CH₂CHCH₂ overlayer on Ir(111), 1.03 nm² cell
functional: rev-vdW-DF2
electron work function at a surface coverage of 3.9 nm⁻²: 4.09 eV
mean Bader partial charge summed over each adsorbate, at 3.9 adsorbates per square nanometer: -0.20 e
electron work function at a surface coverage of 4.8 nm⁻²: 4.05 eV
mean Bader partial charge summed over each adsorbate, at 4.8 adsorbates per square nanometer: -0.24 e
electron work function at a surface coverage of 6.8 nm⁻²: 4.33 eV
mean Bader partial charge summed over each adsorbate, at 6.8 adsorbates per square nanometer: -0.18 e

bare Mo(110) slab, inhibitor layer of butanethiol (bound by BuSH → C4H9S* + ½ H2), 1.54 nm² cell, 0.7 molecules per nm²
functional: r2SCAN+rVV10
work function φ: 4.15 eV

ethylcyclopentadienyl (EtCp) adlayer on Rh(111), 1.01 nm² cell
functional: rev-vdW-DF2
remark: a forced packing, past saturation
electron work function at a surface coverage of 4.0 nm⁻²: 3.21 eV
mean Bader partial charge summed over each adsorbate, at 4.0 adsorbates per square nanometer: -0.32 e

copper [Fm3̄m], freestanding 0.76-nm-diameter nanowire oriented along the [110] direction, 10 atoms per repeat
functional: r2SCAN
remark: this method missed its lab check on elements' work functions
electron work function: 4.54 eV

atomic oxygen adsorbed as a layer on Al/Sc-terminated Al₃Sc(111), 1.16 nm² cell
functional: rev-vdW-DF2
remark: may be far too high, as forms that rebuild the surface were set aside
electron work function at a surface coverage of 14.6 nm⁻²: 5.06 eV

cobalt [P6₃/mmc], suspended (0001)-oriented film, 0.99 nm in thickness,, 5 atomic layers
functional: RPBE on rescaled PBEsol geometries
remark: this method missed its lab check on elements' work functions
electron work function: 4.71 eV

NiAl [Pm-3m], free-standing 0.72 nm thick (100) film, 5 atomic layers, both faces Al-terminated
functional: r2SCAN
remark: this method missed its lab check on elements' work functions
electron work function: 3.94 eV

initially unpassivated silver (111) surface with iodine adsorbed to an areal density of 10.4 atoms/nm², 0.86 nm² cell
functional: RPBE//r2SCAN+rVV10
remark: a rebuilt layer, which a real surface needn't reach; r2SCAN+rVV10 missed its lab check on level shifts
E_vac − EF: 5.22 eV
ΔΦ relative to the unmodified surface: 0.96 eV

single Na atom on freestanding pristine monolayer 1T-TiS₂, where it lands, in a periodic sheet of 48 atoms
functional: r2SCAN+rVV10
Φ (atom side): 4.68 eV

pseudomorphic V overlayer on Cu(100), 3 monolayers
functional: r2SCAN+rVV10
work function, φ: 5.04 eV
d_min(first layer–Cu_sub): 2.65 angstrom
mean Bader charge per first-layer atom: 0.30 e
absolute Hirshfeld spin moment per atom of the top layer: 0.00 μB
first moment of the top layer's d-projected DOS relative to EF: 0.76 eV

initially bare TiN(100) after substitution of 5.6 N per nm², each by 3 Cl, 0.71 nm² cell
functional: RPBE//r2SCAN+rVV10
remark: a rebuilt layer, which a real surface needn't reach
E_vac − EF: 5.36 eV
ΔΦ relative to the unmodified surface: 2.72 eV

one Pd atom on free-standing graphene with a V1 defect (single C vacancy), where it lands, in a periodic sheet of 71 atoms
functional: r2SCAN+rVV10
Φ (atom side): 3.84 eV